First-principles data

CF adsorbed on α-quartz SiO2(0001) with 9.7 geminal silanols per nm², coverage 0.70 per nm², intact; RPBE-D3//r²SCAN+rVV10 (remark: the same calculation in r2SCAN+rVV10 missed its lab check; at best metastable, as a reacted form is lower in r2SCAN+rVV10); energy of adsorption, negative when adsorption is favorable: -0.16 eV
H2 on OH/H-terminated Si(100)-(2×1), one of each per dimer, with the OH groups all on one side of the dimer row, coverage 0.85 × 10¹⁴ cm⁻², molecular state; HSE06-D3//r²SCAN+rVV10 (remark: not checked against measurements); energy of adsorption, negative when adsorption is favorable: -0.09 eV
W(NtBu)2(NMe2)2 adsorbed on bare α-Al2O3(0001), coverage 0.73 per nm², intact; rev-vdW-DF2//r²SCAN+rVV10 (remark: not checked against measurements); energy of adsorption, negative when adsorption is favorable: -3.45 eV